First-principles data

At the MACE-MPA-0 (machine-learned potential) level, Ba2AuO4 (I4/mmm) (remark: without LO-TO splitting) shows a maximum zone-center phonon frequency (no LO-TO splitting) of 474 cm-1.
At the PBEsol level, MgPd3Au3 (P63/m) (remark: without LO-TO splitting) shows a maximum zone-center phonon frequency (no LO-TO splitting) of 260 cm-1.